Crystal	Symmetry	Case	Theory	Net spin moment of the cell [μB]	Largest spin moment on one atom [μB]
Bi2Pb2Se5	No. 164	In-for-Pb substitution (In_Pb), 1 in every 8 substituted	HLE17	0.987	0.225